Calculated properties

Q: What does transition-state theory on HSE06-D3(BJ)//r2SCAN+rVV10 give for the reaction [C10H22Si]H* + RuO4 → [C10H22Si]ORuO2(OH)* at a full inhibitor layer of (dimethylamino)dimethyl(octyl)silane (bound by SiMe2(nOct)(NMe2) + H* → SiC10H23* + C2H7N; 2.8 per nm²), less one molecule per cell, on amorphous SiO₂ with 4.1 OH per 100 Å² of surface (1.45 nm² cell, gas at 10 Pa) (remark: not checked against measurements; its electronic state is in doubt; one patch of a glass that a learned potential made; the reference layer relaxed to a lower form; the slab has a lower form; with estimated vibrations)?
A: The Arrhenius Ea of the reaction from the adsorbed state at 250 °C is 0.84 eV, the log10(k/s⁻¹) from the adsorbed state at 250 °C is 4.4, the base-10 logarithm of the reverse rate coefficient in s⁻¹ at 250 °C is -8.7 and the log10 of the reaction probability per surface collision at 250 °C is -7.4.

Task: estimate the transition-state theory on optB88-vdW//r2SCAN+rVV10 result for the reaction [C5H7O2]* + Hf(MeCp)2Me2 → Me* + [C5H7O2]Hf(MeCp)2Me* (Hf(MeCp)2Me2 = dimethylbis(methylcyclopentadienyl)hafnium) at a full inhibitor layer of acetylacetone (enol) (bound by Hacac + OH* → C5H7O2* + H2O; 3.3 per nm²) on amorphous HfO₂ with 6.7 OH per 100 Å² of surface (1.19 nm² cell, gas at 10 Pa) (remark: not checked against measurements; from a constrained structure, not a true saddle; one patch of a glass that a learned potential made; with estimated vibrations).
Answer: Arrhenius Ea of the reaction from the adsorbed state at 250 °C 2.89 eV, log10(k/s⁻¹) from the adsorbed state at 250 °C -16.5 and log10 of the reaction probability per surface collision at 250 °C -26.7